DFT results

Ge3N4 [I-43d], neutral Cu interstitial, 28-atom cell by GGA-PBE -> largest shift of a host atom 0.367 Å
(11-20) Zn2SSe surface [#156], thickness t = 5.8 Å by HSE06@PBE -> computed band gap 3.61 eV
IrNiSi2 [#31] by RPBE (remark: doubtful: it includes the strain energy of another functional's geometry) -> energy of formation -0.58 eV per atom
WSSe [#187], neutral missing W atom (VW) (next to 6 Se), 24-atom supercell by r²SCAN (remark: doubtful: the moment doesn't fit the electron count, so bands are partly filled on this k-mesh) -> computed gap between filled and empty levels 0.000 eV
HgZnSeTe [P3m1] by GGA-PBEsol (remark: without LO-TO splitting) -> top optical phonon 206 cm⁻¹
Nb2CS2, Sb substituting for S in a sheet, 7.14% Sb by LDA -> density of states within about 0.4 eV of the Fermi level 0.277 states/eV per atom
AlBN2 [#8] by HSE06@PBE -> computed widest gap near the Fermi level 4.355 eV, computed gap between filled and empty levels 4.355 eV
tungsten mononitride [#194] by GGA-PBEsol -> lattice constant a 2.827 Å, lattice constant c 5.761 Å